First-principles data

Crystal, Case, Method, Remark, "O 1s binding energy shift without final-state effects, relative to the O average in the defect-free film [eV]", Initial-state chemical shift of the O 1s XPS binding energy from the same atom's defect-free value [eV]
non-crystalline InGaZnO4 formed by cooling at 270 kelvin per picosecond, "O atom (bonded to 2 Ga and 1 Zn; 3.98 Å from the defect) at interstitial H (charge -1; as a hydroxyl; nearest metals Ga at 2.2 Å, Ga at 2.3 Å, Ga at 2.6 Å, Zn at 2.7 Å and Ga at 2.8 Å)", r2SCAN, "not checked against measurements; a learned potential made the glass; metals trap two of the electrons, and in HSE06 such forms are almost never as stable as charge +1; includes a lasting rearrangement of the glass; without the cell's charged background, about 0.2 eV higher per unit of positive charge; with the core hole its sign may differ", 0.08, 0.07